Computed values

Bi3SbPO4Cl (space group Cm) / MACE-MPA-0 (machine-learned potential) (remark: doubtful: the cell and its end members may not have kept one structure) / formation energy referenced to the C2/m phases of Bi4PO4Cl and Sb4PO4Cl -25.05 meV atom⁻¹